Calculated properties

According to DFT-PBE, RuCo₂NiSi₈ in Cmmm, orthorhombic has a density of states within about 0.4 eV of the Fermi level of 0.336 states/eV per atom.
At the MS2 level, Pd₂Ni₆GeSi₇ in Pm, monoclinic (uniaxial [010] strain of -1.5%) shows a density of states within about 0.4 eV of the Fermi level of 0.281 states/eV per atom.
At the DFT-PBEsol level, Co3PtSi8 in Cmmm (at 4 GPa) shows a density of states within about 0.4 eV of the Fermi level of 0.281 states/eV per atom.
According to PBE+D3(BJ), NbW3S8 in P-6m2 (+1.2% biaxial strain in the (0001) plane) (remark: doubtful: the average over energy may be far from the value at the Fermi level itself, and can even change the other way) has a density of states within about 0.4 eV of the Fermi level of 0.190 states/eV per atom.
At the optB88-vdW level, HfZrMoN3 in P3m1 (+1.2% biaxial strain in the (0001) plane) shows a density of states within about 0.4 eV of the Fermi level of 0.422 states/eV per atom.
At the DFT (r2SCAN) level, Ti₄Ni₄GeSi₃ in Pm, monoclinic (16 GPa) shows a density of states within about 0.4 eV of the Fermi level of 0.406 states/eV per atom.
According to DFT-PBE, Zr2Ti4NbN7 in R-3m (at 6 GPa) has a density of states within about 0.4 eV of the Fermi level of 0.399 states/eV per atom.
At the DFT-PBE level, Ta5W5N12 in P321 shows a density of states within about 0.4 eV of the Fermi level of 0.354 states/eV per atom.
According to DFT-PBE, Fe₂PtPd in P4/mmm, tetragonal (opposite spins on successive (001) layers) has a density of states within about 0.4 eV of the Fermi level of 0.893 states/eV per atom and a largest spin moment on one atom of 2.933 μB.
At the DFT-PBE level, cobalt orthosilicate (Co₂SiO₄) in Fd3̄m, cubic ((001)-plane biaxial strain: +3%, cell clamped out of plane) (remark: doubtful: the average over energy may be far from the value at the Fermi level itself, and can even change the other way) shows a density of states within about 0.4 eV of the Fermi level of 0.617 states/eV per atom.
At the DFT-PBEsol level, In2Hf2O5Se2 in I4/mmm (at 4 GPa) shows a density of states within about 0.4 eV of the Fermi level of 0.259 states/eV per atom.
According to DFT-PBEsol, HfNbP₂ in P6̄m2, hexagonal has a density of states within about 0.4 eV of the Fermi level of 0.430 states/eV per atom.
As measured, unstrained MnFeAs (Cu2Sb type, P4/nmm) has an ordered moment of 3.6 μB (for Mn, M(II) site, mainly Mn). According to DFT-PBEsol, MnFeAs in P4/nmm, tetragonal ((001)-plane biaxial strain: +1.5%, cell clamped out of plane) has a density of states within about 0.4 eV of the Fermi level of 0.745 states/eV per atom, a largest spin moment on one atom of 3.096 μB, an energy relative to the unstrained cell of 5.578 meV/atom and a mean in-plane stress, positive in tension of 4.205 GPa.
According to DFT-PBEsol, Ag₂W₃O₉ in P3̄m1, trigonal has a density of states within about 0.4 eV of the Fermi level of 0.179 states/eV per atom.
At the MS2 level, TaS in Pnma shows a density of states within about 0.4 eV of the Fermi level of 0.555 states/eV per atom.
At the DFT (r2SCAN) level, RuRhAl₂ in P2/m, monoclinic shows a density of states within about 0.4 eV of the Fermi level of 0.324 states/eV per atom.
At the DFT-PBEsol level, In3Na5O4 in Cmmm (at 5 GPa) shows a density of states within about 0.4 eV of the Fermi level of 0.248 states/eV per atom.
At the PW91 level, orthorhombic TiNiSi in Pnma shows a density of states within about 0.4 eV of the Fermi level of 0.531 states/eV per atom.
According to PBE+D4, CaCuO₂ in P4/mmm, tetragonal has a density of states within about 0.4 eV of the Fermi level of 0.186 states/eV per atom.
According to DFT-PBEsol, HfTa2TiO8 in Pm (at 8 GPa) has a density of states within about 0.4 eV of the Fermi level of 0.431 states/eV per atom, a spin polarisation near the Fermi level of 15.70 % and a largest spin moment on one atom of 0.299 μB.
At the DFT (LDA) level, HfZrCN in Pm, monoclinic (uniaxial [010] strain of +2%) shows a density of states within about 0.4 eV of the Fermi level of 0.244 states/eV per atom.
At the r²SCAN+rVV10 level, CrTiCN in Cm, monoclinic ((001)-plane biaxial strain: +1.5%, cell clamped out of plane) shows a density of states within about 0.4 eV of the Fermi level of 0.147 states/eV per atom and a largest spin moment on one atom of 2.360 μB.
According to rVV10, HfTaSi₂O₈ in C2/m, monoclinic has a density of states within about 0.4 eV of the Fermi level of 0.087 states/eV per atom.
According to rVV10, WRe3O12 in Pmm2 (-0.8% uniaxial strain along [100]) (remark: doubtful) has a density of states within about 0.4 eV of the Fermi level of 0.338 states/eV per atom.